First-principles data

HISS predicts that a (001)-oriented film of Fe4Al3 (~10 Å thick ({100} of the parent cubic lattice), outermost Al replaced by Ga) has a magnetic moment of 1.50 Bohr magnetons per atom.

WC gives Cs2MgPbAsP (Pmm2) a theoretical bandgap energy of 0.00 eV.

r2SCAN meta-GGA gives Zr2GaC (R-3m) a unit cell dimension a of 3.331 Å, a lattice constant c of 21.05 Å, a ρ_calc of 6.505 g cm⁻³, an avg. NN distance r_NN of 2.467 Å and a mean separation ⟨d⟩ between carbon and its 6 closest neighbors of 2.306 Å.

r2SCAN meta-GGA predicts that a substitutional zinc impurity at the copper site (ZnCu) in K2CuNiF6 (I4/mmm) (1/4 substitution) (remark: doubtful) has a substitution energy E_sub of -2.05 eV.

r2SCAN meta-GGA predicts that neutral scandium on the zirconium site (ScZr) in Sc4ZrCu (P4/mmm) (relative to the pure elements, supercell of 24 atoms) has a defect formation energy of 0.12 eV.

SevenNet-l3i5 (machine-learned potential) gives Ta4InPbC2 (Amm2) a volume per atom of 16.1 Å³/atom.

r2SCAN meta-GGA gives a sheet of TiSnSe4 (P2/c) (1 layer) a CBM depth below vacuum of 5.46 eV.

r2SCAN meta-GGA gives a substitutional bismuth impurity at the platinum site (BiPt) in Sn3PtS3Se5 (P3m1) (1/4 substitution) (remark: doubtful: it includes the strain energy of another functional's geometry) a substitution energy E_sub of 1.10 eV.